First-principles data

At the r2SCAN+rVV10 level, Gd4 Ir1 Te3 (I-43m) shows an E_form of -1.45 eV/atom.
At the r2SCAN level, Co4 Ga3 Ta1 (Pmmn) shows an E_form of -0.25 eV/atom.
According to r2SCAN, ReIr4 (I4/m) has an E_form of -0.11 eV/atom.
According to r2SCAN, O6 Sc4 Y1 (Cmcm) has an E_form of -3.44 eV/atom.